First-principles data

## Hf solute atom at a CSL interface of Cu(111) and Ru(0001), most stable solute site, one solute atom every 0.72 nm², 13:12 match of surface cells, rotated 16.1°, Ru strained -2.7% and -2.7% in-plane
r²SCAN results
remark: an idealized interface, with no sites tried inside the Ru
solute-to-nearest-Ru distance for the Hf solute: 2.42 Å
solute-to-nearest-Cu distance for the Hf solute: 2.63 Å
net Bader charge of the Hf solute: 1.57 e
Voronoi volume of the Hf solute: 14.0 Å3

## Hf impurity at the (10-11) symmetric tilt boundary with [1-210] tilt axis in hexagonal close-packed Ru, ground-state solute position, one solute per 0.66 nm² of boundary
r²SCAN results
solute-to-nearest-Ru distance for the Hf solute: 2.67 Å
net Bader charge of the Hf solute: 1.64 e
Voronoi volume of the Hf solute: 15.0 Å3